Simulation summary

K2SrHgF8 (space group No. 10); r²SCAN; DOS effective mass md* of the conduction band 8.1 mₑ; effective density of states in the conduction band at room temperature 5.8e+20 per cm³; E(next same-spin CB) − E(lowest CB) 0.32 eV; energy separation to the opposite-spin conduction band minimum 4.68 eV; hole mass 5.7 mₑ; hole density-of-states effective mass 7.9 mₑ
BaSrMgCl6 (space group No. 163); r²SCAN+rVV10; electron effective mass m* 0.44 mₑ